## Cu with 0.15% Nb, 90 nm grains and Σ5(310) boundaries
VASP (PBEsol) with Borisov's relation results
solvent diffusion activation energy in the segregant-covered boundary: 1.36 eV
solute concentration within the grains: 0.025 at%
segregation energy E<sub>seg</sub>: -1.38 eV
log₁₀ of the time to failure in hours: 5.26

## Al with 0.11% Ni, 200 nm grains and Σ5(310) boundaries
Our DFT code (PBE) with saddles results
solvent diffusion activation energy in the segregant-covered boundary: 0.912 eV
solute concentration within the grains: 0.047 at%
segregation energy E<sub>seg</sub>: -0.703 eV
log₁₀ of the time to failure in hours: 0.44

## 0.15% Zr-doped Cu with 120 nm grains and Σ5(310) GBs
PBE results
solvent diffusion activation energy in the segregant-covered boundary: 1.36 eV
segregation energy E<sub>seg</sub>: -1.80 eV